Calculated properties

| Formula | Symmetry | Theory | Result |
|---|---|---|---|
| Ag<sub>2</sub>AuGe (silver gold germanide) | C2/c | r²SCAN | electrons per atom (filled shells, Ge 4p) 3.0; band centre from the Fermi level (filled shells, Ge 4p) -3.67 eV |
| Mg8InGa2 | P-1 | r²SCAN | electrons per atom (filled shells, In 5s) 1.6; band centre from the Fermi level (filled shells, In 5s) -5.59 eV; electrons per atom (filled shells, In 5p) 3.3; band centre from the Fermi level (filled shells, In 5p) -2.85 eV; electrons per atom (filled shells, Ga 4s) 1.7; band centre from the Fermi level (filled shells, Ga 4s) -6.04 eV |
| Zr<sub>3</sub>TiGa<sub>2</sub> intermetallic | Cmmm | r²SCAN | electrons per atom (filled shells, Zr 4d) 3.1; band centre from the Fermi level (filled shells, Zr 4d) -1.66 eV; electrons per atom (filled shells, Ti 3d) 2.8; band centre from the Fermi level (filled shells, Ti 3d) -1.12 eV; electrons per atom (filled shells, Ga 4s) 1.1; band centre from the Fermi level (filled shells, Ga 4s) -6.67 eV |
| SrInAl intermetallic | C2/m | r²SCAN | electrons per atom (filled shells, In 5s) 1.2; band centre from the Fermi level (filled shells, In 5s) -6.05 eV; electrons per atom (filled shells, In 5p) 2.5; band centre from the Fermi level (filled shells, In 5p) -2.55 eV; electrons per atom (filled shells, Al 3p) 2.5; band centre from the Fermi level (filled shells, Al 3p) -2.58 eV |
| Cs<sub>2</sub>CuAuF<sub>8</sub> (cesium copper gold fluoride) | Immm | r2SCAN+U | electrons per atom (filled shells, F 2p) 5.6; band centre from the valence band top (filled shells, F 2p) -2.28 eV |
| MgGa3 | Pmm2 | r²SCAN | electrons per atom (filled shells, Ga 4s) 1.3; band centre from the Fermi level (filled shells, Ga 4s) -5.53 eV; electrons per atom (filled shells, Ga 4p) 2.1; band centre from the Fermi level (filled shells, Ga 4p) -3.88 eV |
| monoclinic Ho2NiB4O10 | P21/c, No. 14 | r2SCAN+U | electrons per atom (filled shells, O 2p) 4.9; band centre from the valence band top (filled shells, O 2p) -3.53 eV |
| Rh<sub>3</sub>IrAl<sub>4</sub> intermetallic | Pmmm | r²SCAN | electrons per atom (filled shells, Rh 4d) 8.5; band centre from the Fermi level (filled shells, Rh 4d) -3.66 eV; electrons per atom (filled shells, Ir 5d) 8.2; band centre from the Fermi level (filled shells, Ir 5d) -4.01 eV; electrons per atom (filled shells, Al 3p) 2.1; band centre from the Fermi level (filled shells, Al 3p) -5.09 eV |
| Rh<sub>6</sub>LaGe<sub>3</sub>As | P-6m2 | r²SCAN | electrons per atom (filled shells, La 5d) 2.2; band centre from the Fermi level (filled shells, La 5d) -3.08 eV; electrons per atom (filled shells, La 4f) 0.2; band centre from the Fermi level (filled shells, La 4f) -2.02 eV; electrons per atom (filled shells, Rh 4d) 8.3; band centre from the Fermi level (filled shells, Rh 4d) -2.79 eV |
| Ti2NbV2B6 | Cmmm | r²SCAN | electrons per atom (filled shells, B 2p) 2.6; band centre from the Fermi level (filled shells, B 2p) -4.45 eV |
| Ba<sub>2</sub>ScSnO<sub>6</sub> (barium scandium tin oxide) | Fm-3m | r²SCAN | electrons per atom (filled shells, Sn 5p) 0.9; band centre from the Fermi level (filled shells, Sn 5p) -3.36 eV; electrons per atom (filled shells, O 2p) 5.1; band centre from the Fermi level (filled shells, O 2p) -1.54 eV |
| Cs3BaGe2Br9 | P-3m1 | r2SCAN+rVV10 | electrons per atom (filled shells, Cs 5p) 6.0; band centre from the valence band top (filled shells, Cs 5p) -8.20 eV; electrons per atom (filled shells, Ba 5p) 6.0; band centre from the valence band top (filled shells, Ba 5p) -12.53 eV; electrons per atom (filled shells, Ge 4s) 1.9; band centre from the valence band top (filled shells, Ge 4s) -6.54 eV |
| FeNi<sub>2</sub>Cu intermetallic | I4/mmm | r²SCAN | electrons per atom (filled shells, Fe 3d) 6.6; band centre from the Fermi level (filled shells, Fe 3d) -3.45 eV; electrons per atom (filled shells, Ni 3d) 8.9; band centre from the Fermi level (filled shells, Ni 3d) -2.12 eV; electrons per atom (filled shells, Cu 3d) 9.7; band centre from the Fermi level (filled shells, Cu 3d) -3.19 eV |
| Rb<sub>6</sub>H<sub>2</sub>I<sub>3</sub>Br | C2/m | r2SCAN+rVV10 | electrons per atom (filled shells, Br 4p) 5.8; band centre from the valence band top (filled shells, Br 4p) -2.18 eV |
| ZnGa<sub>8</sub> intermetallic | I4/mmm | r²SCAN | electrons per atom (filled shells, Zn 3d) 10; band centre from the Fermi level (filled shells, Zn 3d) -7.70 eV; electrons per atom (filled shells, Ga 4s) 1.2; band centre from the Fermi level (filled shells, Ga 4s) -5.41 eV; electrons per atom (filled shells, Ga 4p) 1.9; band centre from the Fermi level (filled shells, Ga 4p) -4.36 eV |
| Sr<sub>2</sub>CaAs<sub>2</sub>O<sub>8</sub> | R-3m | r²SCAN | electrons per atom (filled shells, As 4s) 0.5; band centre from the valence band top (filled shells, As 4s) -7.49 eV; electrons per atom (filled shells, As 4p) 1.2; band centre from the valence band top (filled shells, As 4p) -4.08 eV; electrons per atom (filled shells, O 2p) 5.1; band centre from the valence band top (filled shells, O 2p) -1.79 eV |